First-principles data

## BiSbWO₆ in Cm, #8
PET-OMAD-S (machine-learned potential) results
remark: doubtful: the cell and its end members may not have kept one structure
ΔH_mix relative to Bi₂WO₆ (C2/m) and Sb₂WO₆ (C2/m): 1.316 meV atom⁻¹

## Bi₃SbW₂O₁₂ in Cm, #8
r²SCAN results
remark: doubtful: it includes the strain energy of another functional's geometry
ΔH_mix relative to Bi₂WO₆ (C2/m) and Sb₂WO₆ (C2/m): 0.721 meV atom⁻¹